Formula  Space group  Case  Method  Average P–O bond length over 2 bonds to the defect P [Å]
alpha-quartz GeO2  P3121  P on Ge's site next to Y on Ge's site, charge 0, C1 symmetry  RPBE at r²SCAN's lattice  1.535